1. tantalum(III) nitride (P-6m2), Au in solid solution, rich limits set by the pure elements or spontaneous vacancies, ignoring other compounds: r²SCAN (remark: this method missed its lab check; may not be converged with the cell's size; this route is in doubt) activation energy for N-vacancy-mediated diffusion at equilibrium under Ta-rich conditions, referenced to the most stable site 9.35 eV, Q (V_N mechanism, equilibrium, N-rich, from the most stable site) 17.31 eV